DFT results

[HSE06 on r²SCAN+rVV10 geometries] a free-standing (001) film of 6 cation layers cut from polar orthorhombic (Pca21) Hf0.5Zr0.5O2, polar axis c, Hf and Zr in alternate planes, with 1 H2O taken up on each face per 26 Å² cell, faces named by its polarization as cut (remark: not checked against measurements; the film left that phase as it relaxed, and what it became depends on the search; sensitive to the arrangement of H; the k-mesh can miss a band edge): electron affinity (polarization's positive face) = 1.81 eV, electron affinity (polarization's negative face) = 2.23 eV